First-principles data

* O_i near the a-Al2O3/bixbyite In2O3(001) interface, 0.0 Å into the amorphous Al2O3 from interface 2, bonded to 1 Al + 1 In + 1 O at charge +2, bonded to 4 In at charge -2, Fermi level at the VBM of bixbyite In2O3, against O2 molecules: HISS (remark: one site in one model; not converged with the cell's size; not checked against measurements) formation energy of the defect with charge q = +2 -2.53 eV
* BH2/Rh(100) adsorption system: RPBE//rev-vdW-DF2 (remark: the same calculation in rev-vdW-DF2 missed its lab check) E_form using BH3 gas and H2 gas as references -2.23 eV
* SiH3SiHSiH3 adsorbate on tetragonal MoSi2(112) (Si termination) precovered with C6H6 at 1.8 nm⁻², 1.65 nm² surface supercell: RPBE//rev-vdW-DF2 (remark: the same calculation in rev-vdW-DF2 missed its lab check on clean surfaces) E_form using SiH4 gas and H2 gas as references 0.29 eV
* CH2CH2OH* on CO-precovered Ir(111), 7.8 CO nm⁻², 1.03 nm² surface supercell: RPBE//rev-vdW-DF2 (remark: the same calculation in rev-vdW-DF2 missed its lab check on clean surfaces; the layer rearranges into a higher form than its reference, and a lower one may exist) formation energy relative to CH4(g), H2O(g) and H2(g) 3.77 eV, change in E_ads with respect to the pristine surface (positive = less strongly bound) 1.37 eV
* interstitial H near the interface of amorphous Al2O3 on monolayer MoS2, 0.1 Å into the monolayer MoS2 from interface 2, bonded to 1 O at charge +1, bonded to 1 Al at charge -1, Fermi level at the VBM of monolayer MoS2, against H2 molecules: HISS (remark: one site in one model; not checked against measurements) formation energy of the defect with charge q = -1 3.71 eV
* an O vacancy near the interface of Al2O3 on As-terminated In0.5Ga0.5As(001), 5.2 Å into the amorphous Al2O3 from interface 1, the upper As-terminated (001) face of In0.5Ga0.5As against Al2O3, at a site bonded to 3 Al, Fermi level at the VBM of In0.5Ga0.5As, against O2 molecules: HSE06 (remark: one site in one model; not converged with the cell's size; a lower structure may be missing; not checked against measurements) formation energy of the defect with charge q = +2 4.59 eV
* an O vacancy near the interface of amorphous Y2O3 on amorphous SiO2, 5.6 Å into the amorphous SiO2 from interface 1, at a site bonded to 2 Si, Fermi level at the VBM of amorphous Y2O3, against O2 molecules: HISS (remark: one site in one model; not checked against measurements) formation energy of the defect with charge q = 0 5.50 eV
* AlH(CH3) adsorbed on Al-terminated NiAl(100): RPBE//rev-vdW-DF2 (remark: the same calculation in rev-vdW-DF2 missed its lab check) E_f relative to Al(s) and CH4(g) -0.52 eV
* interstitial O near the interface of amorphous HfO2 on monolayer WS2, 0.3 Å into the monolayer WS2 from interface 1, bonded to 3 Hf at charge +1, bonded to 3 Hf at charge -2, Fermi level at the VBM of monolayer WS2, against O2 molecules: HSE06+D3(BJ) (remark: one site in one model; its depth differs with its charge; not checked against measurements) formation energy of the defect with charge q = -1 1.78 eV, formation energy of the defect with charge q = -2 2.02 eV
* interstitial Ag near the interface of amorphous Al2O3 on amorphous InGaZn4O7, 0.1 Å into the amorphous InGaZn4O7 from interface 1, bonded to 4 O at charge +3, bonded to 4 O + 1 Zn at charge +1, Fermi level at the VBM of amorphous InGaZn4O7, against fcc Ag: r2SCAN (remark: one site in one model; includes a wider rearrangement of the stack; the defect moves or rebonds away from this site; not checked against measurements) formation energy of the defect with charge q = +1 0.37 eV
* CHCHCH* on Si-precovered Ni-terminated δ-Ni2Si(100) (cell axes ordered b < a < c, 15.3 Si per nm²), 1.05 nm² surface supercell: RPBE//rev-vdW-DF2 (remark: the same calculation in rev-vdW-DF2 missed its lab check on clean surfaces) E_form using CH4 gas and H2 gas as references 3.96 eV, change in E_ads with respect to the pristine surface (positive = less strongly bound) -0.21 eV
* H_i close to the Ge(001)–SiO2 boundary, 0.4 Å into the amorphous SiO2 from interface 2, bonded to 1 O at charge +1, bonded to 1 O at charge -1, Fermi level at the VBM of Ge, against H2 molecules: HISS (remark: one site in one model; the H stays a proton, with its electrons on the stack's own atoms; not checked against measurements) formation energy of the defect with charge q = 0 0.96 eV
* adsorbed SiH2CH3 on the Si-terminated (10-12) surface of NbSi2 at a preadsorbed Si coverage of 13.7 atoms nm⁻², 1.53 nm² surface supercell: rev-vdW-DF2 (remark: this method missed its lab check on clean surfaces; the layer has a lower arrangement that the search missed) formation energy relative to CH4(g), SiH4(g) and H2(g) -0.53 eV, change in E_ads with respect to the pristine surface (positive = less strongly bound) 0.33 eV
* H adatom on Al-terminated Al3Ta(110) at an H precoverage of 21.5 nm⁻², 1.4 nm² surface supercell: optB88-vdW//rev-vdW-DF2 (remark: the same calculation in rev-vdW-DF2 missed its lab check on clean surfaces; the layer rearranges into a higher form than its reference, and a lower one may exist; the layer is metastable) ΔE_f (vs. H2(g)) 0.30 eV, change in E_ads with respect to the pristine surface (positive = less strongly bound) 0.25 eV
* one added water molecule (whole or as two hydroxyls) in amorphous Ga-Zn oxide (Ga:Zn = 5:1), at a site beside a void where it rests at charge 0 as a whole molecule, with O bonded to Ga at 1.96 Å, Fermi level at the conduction band minimum, against water vapour: DD-PBE0 (remark: a learned potential made the glass; not checked against measurements, and a related check on crystals missed; without dispersion; one site in one model) formation energy at charge 0 -1.19 eV
* interstitial O near the interface of amorphous Al2O3 on amorphous InGaZnO4, 4.1 Å into the amorphous InGaZnO4 from interface 2, bonded to 1 Ga + 1 O + 1 Zn at charge 0, bonded to 1 Al + 2 In + 1 Zn at charge -2, Fermi level at the VBM of amorphous InGaZnO4, against O2 molecules: HISS (remark: one site in one model; not checked against measurements) formation energy of the defect with charge q = 0 1.10 eV
* cyclo-[C(CH)CCCHCH] on Al-terminated Ni2Al3(10-11): RPBE//rev-vdW-DF2 (remark: the same calculation in rev-vdW-DF2 missed its lab check) E_form using CH4 gas and H2 gas as references 8.22 eV
* Hf(HN(CH3)2)(N(CH3)2)2N adsorbed on Hf/N-terminated HfN(100): rev-vdW-DF2 (remark: this method missed its lab check) formation energy (reference phases: Hf(s), CH4(g), NH3(g), H2(g)) 0.49 eV
* CH2CH2OH* on PF3-precovered Mo(110), 3.6 PF3 nm⁻², 1.12 nm² surface supercell: optB88-vdW//rev-vdW-DF2 (remark: the same calculation in rev-vdW-DF2 missed its lab check on clean surfaces) formation energy relative to CH4(g), H2O(g) and H2(g) 0.44 eV, change in E_ads with respect to the pristine surface (positive = less strongly bound) -0.44 eV
* single H atom bound to the Si-terminated tetragonal WSi2(112) slab already carrying 6.4 I adatoms per nm², 1.24 nm² surface supercell: optB88-vdW//rev-vdW-DF2 (remark: the same calculation in rev-vdW-DF2 missed its lab check on clean surfaces; the surface itself rearranges) ΔE_f (vs. H2(g)) -0.20 eV, change in E_ads with respect to the pristine surface (positive = less strongly bound) 0.38 eV
* CH3C(CH)N* on Co/Si-terminated CoSi2(110): r²SCAN+rVV10//rev-vdW-DF2 (remark: the same calculation in rev-vdW-DF2 missed its lab check) formation energy relative to CH4(g), NH3(g) and H2(g) 2.47 eV
* CH3O adsorbed on the (0001) face of ruthenium after preadsorption of 1.9 C5H4CH3 groups per nm², 1.59 nm² surface supercell: optB88-vdW//rev-vdW-DF2 (remark: the same calculation in rev-vdW-DF2 missed its lab check on clean surfaces) formation energy relative to CH4(g), H2O(g) and H2(g) 0.32 eV
* V_As defect in the vicinity of the interface between Al2O3 and the In-terminated (001) surface of InAs, 8.2 Å into the InAs from interface 2, the lower cation-terminated (001) face of InAs against Al2O3, at a site bonded to 4 In, Fermi level at the VBM of InAs, against grey As: r2SCAN (remark: one site in one model; includes a wider rearrangement of the stack; not checked against measurements) formation energy of the defect with charge q = -3 5.07 eV
* CF3C(O)CC(CF3)O adsorbed on Al/Cu-terminated η2-CuAl(001) (axes b < c < a): RPBE//rev-vdW-DF2 (remark: the same calculation in rev-vdW-DF2 missed its lab check) E_form using H2O, CH4, HF and H2 gases as references 10.33 eV